At the MS1 level, cesium aluminum telluride (CsAlTe$_2$) (Immm) (remark: doubtful: it includes the strain energy of another functional's geometry) shows a ΔE$_f$ of -0.9 eV per atom.